First-principles data

| Compound | Symmetry | Method | Result |
|---|---|---|---|
| monoclinic ThZr2GeO8 | C2, monoclinic | r2SCAN | shear modulus G 47 GPa; Young's modulus 129 GPa |
| monoclinic AgScV2Te4 | P2/m, monoclinic | HSE06 | calculated smallest direct band-gap energy Eg,dir 1.05 eV |